Simulation summary

* CaBi2O6 in P-31m, +1% biaxial strain in the (0001) plane, other dimensions held: r2SCAN calculated band gap 1.44 eV
* barium silver silicide (BaAg2Si2) in I4/mmm, tetragonal, biaxial ε_∥ = +1%, (110) plane: PET-OMat-S (machine-learned potential) lowest optical phonon at the zone centre (negative if imaginary) 67.26 cm⁻¹